Calculated properties

Formula; Space group; Functional; Remark; Result; expt.
Cs2TeSe3; P21/c; r2SCAN+rVV10; -; "a-axis lattice thermal conductivity at 300 K (r2SCAN, phonon BTE) 0.28 W m-1 K-1; phonon thermal conductivity along b at 300 K from r²SCAN Boltzmann transport calculations 0.28 W m-1 K-1; lattice thermal conductivity along [001] at 300 K obtained by solving the BTE with r2SCAN force constants 0.26 W m-1 K-1; Λ50 at 300 K (phonon BTE, r2SCAN) 6.9 nm; mean κ_lat at 300 K with no phonon–isotope scattering (r2SCAN phonon BTE) 0.27 W m-1 K-1; τ_4ph⁻¹/τ_tot⁻¹ for heat-carrying modes (r2SCAN-BTE, T = 300 K) 19.4 %"; -
Mn2BaO4; P21/m; r2SCAN; without scattering by spins; "a-axis lattice thermal conductivity at 300 K (r2SCAN, phonon BTE) 8.94 W m-1 K-1; phonon thermal conductivity along b at 300 K from r²SCAN Boltzmann transport calculations 3.13 W m-1 K-1; lattice thermal conductivity along [001] at 300 K obtained by solving the BTE with r2SCAN force constants 2.95 W m-1 K-1; mean κ_lat at 300 K with no phonon–isotope scattering (r2SCAN phonon BTE) 4.95 W m-1 K-1; maximum directional lattice thermal conductivity at 300 K from the Boltzmann transport equation with r2SCAN 8.95 W m-1 K-1"; -
double perovskite TiMgLa2O6; -; r2SCAN; -; "a-axis lattice thermal conductivity at 300 K (r2SCAN, phonon BTE) 4.77 W m-1 K-1; phonon thermal conductivity along b at 300 K from r²SCAN Boltzmann transport calculations 3.84 W m-1 K-1; lattice thermal conductivity along [001] at 300 K obtained by solving the BTE with r2SCAN force constants 4.66 W m-1 K-1; Λ50 at 300 K (phonon BTE, r2SCAN) 73.5 nm; mean κ_lat at 300 K with no phonon–isotope scattering (r2SCAN phonon BTE) 4.32 W m-1 K-1; τ_4ph⁻¹/τ_tot⁻¹ for heat-carrying modes (r2SCAN-BTE, T = 300 K) 5.5 %"; -
Zn3TeSe2; Cc; r2SCAN; -; "a-axis lattice thermal conductivity at 300 K (r2SCAN, phonon BTE) 11.31 W m-1 K-1; phonon thermal conductivity along b at 300 K from r²SCAN Boltzmann transport calculations 10.04 W m-1 K-1; lattice thermal conductivity along [001] at 300 K obtained by solving the BTE with r2SCAN force constants 11.28 W m-1 K-1; Λ50 at 300 K (phonon BTE, r2SCAN) 134.2 nm; mean κ_lat at 300 K with no phonon–isotope scattering (r2SCAN phonon BTE) 11.21 W m-1 K-1; 4ph share of heat-carrying phonon scattering at T = 300 K in r2SCAN 14.4 %"; -
γ-TeO2; -; r2SCAN; -; "a-axis lattice thermal conductivity at 300 K (r2SCAN, phonon BTE) 2.92 W m-1 K-1; phonon thermal conductivity along b at 300 K from r²SCAN Boltzmann transport calculations 2.33 W m-1 K-1; lattice thermal conductivity along [001] at 300 K obtained by solving the BTE with r2SCAN force constants 2.36 W m-1 K-1; Λ50 at 300 K (phonon BTE, r2SCAN) 22.5 nm; mean κ_lat at 300 K with no phonon–isotope scattering (r2SCAN phonon BTE) 2.55 W m-1 K-1; τ_4ph⁻¹/τ_tot⁻¹ for heat-carrying modes (r2SCAN-BTE, T = 300 K) 11.1 %"; TeO2 (paratellurite, P41212): thermal conductivity = 3 W/(m K) (in the basal plane), thermal conductivity = 3 W/(m K) (single crystal)
SnAl4Sb2Te; I-42m; r2SCAN+rVV10; -; "a-axis lattice thermal conductivity at 300 K (r2SCAN, phonon BTE) 28.18 W m-1 K-1; phonon thermal conductivity along b at 300 K from r²SCAN Boltzmann transport calculations 28.18 W m-1 K-1; lattice thermal conductivity along [001] at 300 K obtained by solving the BTE with r2SCAN force constants 24.46 W m-1 K-1; Λ50 at 300 K (phonon BTE, r2SCAN) 263.7 nm; mean κ_lat at 300 K with no phonon–isotope scattering (r2SCAN phonon BTE) 28.47 W m-1 K-1; τ_4ph⁻¹/τ_tot⁻¹ for heat-carrying modes (r2SCAN-BTE, T = 300 K) 14.7 %"; -
chalcopyrite AlCuSe2; -; r2SCAN; -; "a-axis lattice thermal conductivity at 300 K (r2SCAN, phonon BTE) 5.55 W m-1 K-1; phonon thermal conductivity along b at 300 K from r²SCAN Boltzmann transport calculations 5.55 W m-1 K-1; lattice thermal conductivity along [001] at 300 K obtained by solving the BTE with r2SCAN force constants 6.07 W m-1 K-1; Λ50 at 300 K (phonon BTE, r2SCAN) 148.4 nm; mean κ_lat at 300 K with no phonon–isotope scattering (r2SCAN phonon BTE) 5.77 W m-1 K-1; τ_4ph⁻¹/τ_tot⁻¹ for heat-carrying modes (r2SCAN-BTE, T = 300 K) 14.8 %"; -
Sr2TeBr2; P-3m1; r2SCAN+rVV10; -; "a-axis lattice thermal conductivity at 300 K (r2SCAN, phonon BTE) 1.10 W m-1 K-1; phonon thermal conductivity along b at 300 K from r²SCAN Boltzmann transport calculations 1.10 W m-1 K-1; lattice thermal conductivity along [001] at 300 K obtained by solving the BTE with r2SCAN force constants 1.18 W m-1 K-1; Λ50 at 300 K (phonon BTE, r2SCAN) 6.2 nm; mean κ_lat at 300 K with no phonon–isotope scattering (r2SCAN phonon BTE) 1.13 W m-1 K-1; τ_4ph⁻¹/τ_tot⁻¹ for heat-carrying modes (r2SCAN-BTE, T = 300 K) 13.5 %"; -
GaInZnO4; R3m; r2SCAN; -; "a-axis lattice thermal conductivity at 300 K (r2SCAN, phonon BTE) 25.26 W m-1 K-1; phonon thermal conductivity along b at 300 K from r²SCAN Boltzmann transport calculations 25.26 W m-1 K-1; lattice thermal conductivity along [001] at 300 K obtained by solving the BTE with r2SCAN force constants 16.72 W m-1 K-1; Λ50 at 300 K (phonon BTE, r2SCAN) 132.1 nm; mean κ_lat at 300 K with no phonon–isotope scattering (r2SCAN phonon BTE) 22.90 W m-1 K-1; τ_4ph⁻¹/τ_tot⁻¹ for heat-carrying modes (r2SCAN-BTE, T = 300 K) 5.7 %"; -